{"formula": "trigonal AlAuS₂", "sg": "P3̄m1", "xc": "r²SCAN", "frequency of the lowest Γ-point optical mode (negative values denote imaginary frequencies) [1/cm]": -92.00}
{"formula": "β-Sn", "sg": "I41/amd", "xc": "MACE-MPA-0 (machine-learned potential)", "frequency of the lowest Γ-point optical mode (negative values denote imaginary frequencies) [1/cm]": 47.77}
{"formula": "hexagonal ordered AlSe₀.₅S₀.₅", "sg": "P6̄m2", "case": "in the Ga₂SeS lattice", "xc": "r2SCAN+rVV10", "frequency of the lowest Γ-point optical mode (negative values denote imaginary frequencies) [1/cm]": 29.15}
{"formula": "tetragonal Ni₉Fe₂Mn", "sg": "P4/mmm", "xc": "MEAM (force field)", "frequency of the lowest Γ-point optical mode (negative values denote imaginary frequencies) [1/cm]": 103.5}
{"formula": "B1 ZnO", "case": "biaxially strained by -0.8% in the (001) plane", "xc": "PBEsol", "frequency of the lowest Γ-point optical mode (negative values denote imaginary frequencies) [1/cm]": 197.6, "orientationally averaged electronic relative permittivity ε_r,∞": 5.386, "mean long-wavelength refractive index": 2.321, "double refraction (n_e − n_o)": 0.001, "experiment": "unstrained ZnO (P63mc): refractive index = 1.99 (powder, at 589 nm, average index); unstrained ZnO (hexagonal, P63mc): size of the birefringence = 0.016 (at 589 nm); unstrained ZnO (wurtzite, P63mc): electronic permittivity = 3.75"}
{"formula": "ZnTaO3", "sg": "Pm-3m", "xc": "SevenNet-0 (machine-learned potential)", "frequency of the lowest Γ-point optical mode (negative values denote imaginary frequencies) [1/cm]": -144.3}
{"formula": "trigonal Hg₃SSeTe", "sg": "P3m1", "xc": "PET-OMat-S+D3(BJ) (machine-learned potential)", "frequency of the lowest Γ-point optical mode (negative values denote imaginary frequencies) [1/cm]": 11.10}
{"formula": "orthorhombic Ga₃InN₃Sb", "sg": "Pmm2", "xc": "GFN1-xTB (tight binding)", "frequency of the lowest Γ-point optical mode (negative values denote imaginary frequencies) [1/cm]": 47.29}
{"formula": "tetragonal NbTaK₂Se₆", "sg": "P4/mmm", "xc": "SevenNet-l3i5 (machine-learned potential)", "frequency of the lowest Γ-point optical mode (negative values denote imaginary frequencies) [1/cm]": -119.4}
{"formula": "monoclinic GaCoNa₂O₄", "sg": "C2/m", "xc": "PET-OMat-S+D3(BJ) (machine-learned potential)", "frequency of the lowest Γ-point optical mode (negative values denote imaginary frequencies) [1/cm]": 181.7}
{"formula": "trigonal Al₆P₅As", "sg": "P3m1", "xc": "GFN1-xTB (tight binding)", "frequency of the lowest Γ-point optical mode (negative values denote imaginary frequencies) [1/cm]": 46.96}
{"formula": "La2ScAl3O9", "sg": "P-3m1", "xc": "MACE-MPA-0 (machine-learned potential)", "frequency of the lowest Γ-point optical mode (negative values denote imaginary frequencies) [1/cm]": -267.3}